Calculated properties

compound, symmetry, method, calculated energy gap [eV]
monoclinic Cu2HgSSiTe3, "Cm, no. 8", HSE06, 0.79